{"compound": "gas-phase reaction SnMe3(SMe) → SnMe3 + SMe", "method": "a collision-limit estimate on CCSD(T)//PBE0-D3(BJ)", "remark": "not checked against measurements", "log10 of an upper bound on the high-pressure rate constant in s⁻¹ (200 °C)": -15.0, "log10 of an upper bound on the high-pressure rate constant in s⁻¹ (300 °C)": -9.2, "log10 of an upper bound on the high-pressure rate constant in s⁻¹ (400 °C)": -5.1}
{"compound": "amorphous Si3N4 with 4.3 NH2 and 4.3 NH per nm²", "system": "reaction N-H* + Mo(NMe2)4 → N-Mo(NMe2)3* + HNMe2 (Mo(NMe2)4 = tetrakis(dimethylamido)molybdenum) at a full inhibitor layer of acetic acid (bound by AcOH + NH2* → C2H3O2* + NH3; 4.3 per nm²), 1.16 nm² cell", "method": "rev-vdW-DF2//r2SCAN+rVV10", "remark": "not checked against measurements; its edge-sharing tetrahedra may be unusually reactive; its electronic state is in doubt; one patch of a glass that a learned potential made; the slab has a lower form", "reaction energy (from the separated reactants to the adsorbed products) [eV]": 0.98, "reaction energy (from the separated reactants to the separated products) [eV]": 0.71}
{"compound": "rocksalt-structured AlN with substitutional Ge (18.8% of cation sites) and charge-compensating cation vacancies (6.25% of cation sites)", "system": "stress-free, one quasi-random Al36Ge9N48 cell", "method": "r2SCAN", "remark": "not checked against measurements", "lattice constant a [Å]": 4.067}
{"compound": "monoclinic HfO2, space group P21/c, with La on 3.12% and Nb on 3.12% of cation sites", "system": "stress-free, one quasi-random Hf30LaNbO64 cell", "method": "HSE06", "remark": "not checked against measurements", "shortest edge of the pseudocubic cell [Å]": 5.144, "middle edge of the pseudocubic cell [Å]": 5.187, "longest edge of the pseudocubic cell [Å]": 5.318}